Calculations on the reaction O-H* + O-ZnCl* → (O)2Zn* + HCl (later ligand exchange; following O-H* + ZnCl2 → O-ZnCl* + HCl; the grafted Zn is bonded to one O and one OH of the surface) on amorphous SiO2 with an areal OH density of 4.1 groups/nm² (1.45 nm² supercell) with rev-vdW-DF2//r2SCAN+rVV10 (remark: not checked against measurements; may be largely strain; one patch of a glass that a learned potential made) yield an energy change of reaction, final state = separated products of 1.87 eV, a surface reaction energy excluding product desorption of 1.35 eV and a desorption energy of the gas-phase product of 0.52 eV.